Calculated properties

GaZr2Y (Cmcm); r²SCAN; absorption of a small sphere in water (400 to 700 nm) 18 μm²/μm³; absorption of a small sphere in water (700 to 1350 nm) 5.3 μm²/μm³
GaZn3Sr2 (Fmmm); r²SCAN; absorption of a small sphere in water (400 to 700 nm) 40 μm²/μm³; absorption of a small sphere in water (700 to 1350 nm) 4.7 μm²/μm³
CaLiGe2 (Pnma); r²SCAN; absorption of a small sphere in water (400 to 700 nm) 11 μm²/μm³; absorption of a small sphere in water (700 to 1350 nm) 7.5 μm²/μm³
Mg4Ag2Zn2Ga (P-1); r²SCAN; absorption of a small sphere in water (400 to 700 nm) 8.8 μm²/μm³; absorption of a small sphere in water (700 to 1350 nm) 2.5 μm²/μm³
MgSc (P4/nmm); r²SCAN; absorption of a small sphere in water (400 to 700 nm) 17 μm²/μm³; absorption of a small sphere in water (700 to 1350 nm) 4.8 μm²/μm³
Ga2PdSrGe (Cmcm); r²SCAN; absorption of a small sphere in water (400 to 700 nm) 17 μm²/μm³; absorption of a small sphere in water (700 to 1350 nm) 5.7 μm²/μm³
Ga4CoSc (Cmcm); r²SCAN; absorption of a small sphere in water (400 to 700 nm) 11 μm²/μm³; absorption of a small sphere in water (700 to 1350 nm) 4.3 μm²/μm³
Ga9Au2Sr3 (Immm); r²SCAN; absorption of a small sphere in water (400 to 700 nm) 13 μm²/μm³; absorption of a small sphere in water (700 to 1350 nm) 4.1 μm²/μm³
NbYGe (P4/nmm); r²SCAN; absorption of a small sphere in water (400 to 700 nm) 11 μm²/μm³; absorption of a small sphere in water (700 to 1350 nm) 4.8 μm²/μm³
Ga3Pd2Sr (P6/mmm); r²SCAN; absorption of a small sphere in water (400 to 700 nm) 28 μm²/μm³; absorption of a small sphere in water (700 to 1350 nm) 4.7 μm²/μm³
Bi4Pt2Sr3 (C2/m); r2SCAN+rVV10; absorption of a small sphere in water (400 to 700 nm) 18 μm²/μm³; absorption of a small sphere in water (700 to 1350 nm) 5.5 μm²/μm³
Ba2Zn3In4Al (P-4m2); r²SCAN; absorption of a small sphere in water (400 to 700 nm) 14 μm²/μm³; absorption of a small sphere in water (700 to 1350 nm) 6.7 μm²/μm³
Al2PtHf2 (P4/mbm); r²SCAN; absorption of a small sphere in water (400 to 700 nm) 12 μm²/μm³; absorption of a small sphere in water (700 to 1350 nm) 4.0 μm²/μm³
Al5Co (Pmma); r²SCAN; absorption of a small sphere in water (400 to 700 nm) 8.8 μm²/μm³; absorption of a small sphere in water (700 to 1350 nm) 3.5 μm²/μm³
GaInCaSr (F-43m); r²SCAN; absorption of a small sphere in water (400 to 700 nm) 27 μm²/μm³; absorption of a small sphere in water (700 to 1350 nm) 5.7 μm²/μm³
Hg3Gd (P6_3/mmc); r²SCAN; absorption of a small sphere in water (400 to 700 nm) 20 μm²/μm³; absorption of a small sphere in water (700 to 1350 nm) 3.9 μm²/μm³
Cu5SrAs3 (Cmcm); r²SCAN; absorption of a small sphere in water (400 to 700 nm) 13 μm²/μm³; absorption of a small sphere in water (700 to 1350 nm) 10 μm²/μm³
ZnZr6Mg (Pm-3); r²SCAN; absorption of a small sphere in water (400 to 700 nm) 15 μm²/μm³; absorption of a small sphere in water (700 to 1350 nm) 3.6 μm²/μm³
RuB (P6_3/mmc); r²SCAN; absorption of a small sphere in water (400 to 700 nm) 8.0 μm²/μm³; absorption of a small sphere in water (700 to 1350 nm) 7.9 μm²/μm³
Hf2KTe4 (C2/m); r2SCAN+rVV10; absorption of a small sphere in water (400 to 700 nm) 15 μm²/μm³; absorption of a small sphere in water (700 to 1350 nm) 5.4 μm²/μm³
Sr3Pd4Ga2 (C2/m); r²SCAN; absorption of a small sphere in water (400 to 700 nm) 31 μm²/μm³; absorption of a small sphere in water (700 to 1350 nm) 5.3 μm²/μm³
GaCuRhSc (F-43m); r²SCAN; absorption of a small sphere in water (400 to 700 nm) 17 μm²/μm³; absorption of a small sphere in water (700 to 1350 nm) 7.8 μm²/μm³
TiCr2Ni9 (P4/mmm); r²SCAN; absorption of a small sphere in water (400 to 700 nm) 8.7 μm²/μm³; absorption of a small sphere in water (700 to 1350 nm) 3.3 μm²/μm³
Pd2La2Sr (P4/mbm); r²SCAN; absorption of a small sphere in water (400 to 700 nm) 23 μm²/μm³; absorption of a small sphere in water (700 to 1350 nm) 6.6 μm²/μm³